DFT results

Crystal	Space group	Case	Theory	Remark	Result
atomic I adsorbed on Ru/Si-terminated CsCl-type RuSi(110) precovered with 12.3 O per nm²	-	surface cell area 0.97 nm²	r²SCAN+rVV10//rev-vdW-DF2	the same calculation in rev-vdW-DF2 missed its lab check on clean surfaces; the surface itself rearranges; the layer rearranges into a lower form than its reference; the layer has a lower arrangement that the search missed; the search may have missed a lower arrangement of the layer; may include a further rebuilding of the surface	adsorption energy (negative if bound) -2.39 eV; change in adsorption energy from the clean surface (positive if weaker) 0.39 eV
Mg3CdTe4	P-43m	Fe on Mg's site, an ordered alloy	DD-RSH-CAM	-	distance from the Fe atom to its nearest neighbour, Te (charge +1) 2.68 Å; displacement of the Fe atom from the lattice site (charge +1) 0.01 Å; distance from the Fe atom to its nearest neighbour, Te (charge 0) 2.76 Å; displacement of the Fe atom from the lattice site (charge 0) 0.01 Å
Zn_6 on single-layer MoS2	-	adsorbed without reacting with the surface	r²SCAN+rVV10	this method missed its lab check; a larger cell may hold a lower, longer shape	energy of the heaped or upright form less the flat-lying form 0.33 eV
diamond (Fd-3m) with 3.12% of the C atoms replaced by Sb (5.5×10²¹ cm⁻³)	-	neutral dopants on a regular lattice, r2SCAN cell of the dopant-free crystal, SOC off	TASK on r²SCAN geometries	not checked against measurements	number of free electrons per dopant 1
H interstitial in an amorphous In-Si mixed oxide (In:Si = 5:1 by moles of metal)	-	In–H configuration (1.85 Å), 2.73 Å between H and the closest O, charge state q = -1	r²SCAN	a learned potential made the glass; this method's wavenumbers just missed their lab check	highest harmonic wavenumber of H 1339 cm-1; Bader charge of H -0.46 e
Ta2C	P-3m1	iron diffusing by the vacancy mechanism, substituting for Ta, as a complex with a vacant Ta site	r²SCAN	this method missed its lab check	activation energy of diffusion at a fixed vacancy concentration 2.63 eV
wurtzite AlN co-doped with Ca (12.5% of cation sites) and Sn (12.5% of cation sites)	-	zero stress, single Al36Ca6Sn6N48 SQS, lowest-energy unconstrained switching path found, 48 f.u. reversed	HSE06 on r²SCAN+rVV10 geometries	-	theoretical band gap (at the transition state) 2.52 eV
Ta-terminated θ-TaN(0001) slab, bare	-	etch step CHF3(g) → CF (on 3 Ta) + F (on 1 Ta) + F (on 3 Ta) + H (on 1 Ta), where that H hasn't left its own atom, but only leans on the surface (CHF3 breaking its C-F bond), 0.89 nm² surface cell	transition-state theory on rev-vdW-DF2//r²SCAN+rVV10	not checked against measurements; a structure isn't fully relaxed; its electronic state is in doubt; the surface is metastable, as it has a lower form	log10 of the rate of crossing the barrier in s⁻¹ (from the gas at 1 Torr, per free site, 25 °C) -7.3; log10 of the rate of crossing the barrier in s⁻¹ (from the gas at 1 Torr, per free site, 250 °C) -3.0; log10 of the rate of crossing the barrier in s⁻¹ (from the gas at 1 Torr, per free site, 600 °C) -0.4; log10 of the rate constant of crossing the barrier in s⁻¹ (from the adsorbed state, 25 °C) 1.7
perovskite BaZrO3 with 2 N for O and 1 O vacancy in 8 formula units	-	lowest arrangement found, stress-free, space group Pm, pseudocubic axes a ≤ b ≤ c, single domain at 0 K and fixed strain	r²SCAN+rVV10 with PBEsol's Born charges and ε∞	this method missed its lab check; functionals disagree on whether it's polar	mean static permittivity 39.8; static permittivity along a 39.6; static permittivity along b 39.9; static permittivity along c 39.8
TiO2 in the rutile structure with Ti partially replaced by In and W (2 and 1, respectively, in 16 formula units)	-	lowest-energy arrangement identified, zero stress, space group P1, ideal rutile cell setting with a ≤ b	r²SCAN+rVV10	not checked against measurements; the rutile cell can't hold a distortion that may lower it	lattice constant a 4.628 Å; lattice constant b 4.643 Å; lattice constant c 3.000 Å; volume per formula unit 32.22 Å³; largest deviation of a cell angle from 90° 0.7 degrees
MgO	Fm-3m	substitutional vanadium on the magnesium site, global-minimum configuration found for each charge state	DD-r²SCAN	the supercell may bias an open shell's anisotropy; not checked against measurements	slope of the formation energy with tensile biaxial strain in the (001) plane (charge +2, Fermi level at the valence band top, minimum over orientations) -37 meV/%; slope of the formation energy with tensile biaxial strain in the (001) plane (charge +2, Fermi level at the valence band top, maximum over orientations) -20 meV/%; slope of the formation energy with tensile strain under uniaxial stress along [110] (charge +2, Fermi level at the valence band top, minimum over orientations) -17 meV/%; slope of the formation energy with tensile strain under uniaxial stress along [110] (charge +2, Fermi level at the valence band top, maximum over orientations) -10 meV/%
reaction SiH4* → SiH3* + H* on Si-terminated CoSi2(111) precovered with 6.3 CH2CHCH2 per nm²	-	surface cell area 1.12 nm²	harmonic transition-state theory on optB88-vdW//rev-vdW-DF2	the same calculation in rev-vdW-DF2 missed its lab check on clean surfaces' barriers; the surface itself rearranges; the barrier may be too high, as the path starts above the reactants' lowest state; the layer rearranges into a higher form than its reference, and a lower one may exist; the search may have missed a lower arrangement of the layer; the barrier may be too low, as DFT didn't follow the whole path	log10 of the forward rate constant in s⁻¹ (200 °C) -12.6; log10 of the forward rate constant in s⁻¹ (300 °C) -8.5; log10 of the forward rate constant in s⁻¹ (400 °C) -5.6